Simulation summary

L21 Ni2TiIn
functional: DFT-r2SCAN
resistivity at 300 K of a square wire 8 nm wide in r2SCAN, with any correction for spin-orbit coupling: 63.9 μΩ cm
Drude lifetime of the electrons at 300 K in r2SCAN, with any correction for spin-orbit coupling: 5.7 fs
phonon-limited resistivity at 77 K by Ziman's formula: 11.18 μΩ cm
plasma energy in r2SCAN, with any correction for spin-orbit coupling: 3.93 eV
rise of the phonon-limited resistivity with temperature at 300 K in r2SCAN, with any correction for spin-orbit coupling: 0.348 % per K
ratio of the highest to the lowest resistivity by direction in r2SCAN, with any correction for spin-orbit coupling: 1.00

Sn5Se7 (C2/m)
functional: Boltzmann equation in r²SCAN
share of the lattice thermal conductivity that is tunnelling between modes at 300 K by the Boltzmann equation in r2SCAN: 17.92 %
mean width of the phonons, as a share of their frequency, in r2SCAN at 300 K: 4.3 %

KNiSbO4 (Cm)
functional: r²SCAN+U
volume: 14.4 Å³ per atom

Rb2KScF6 (I4/m)
functional: HSE06 with independent particles, at 193 nm
birefringence at 193 nm, if that lies below the direct gap, on HSE06's bands: 0.002
refractive index at 193 nm, if that lies below the direct gap, on HSE06's bands: 1.50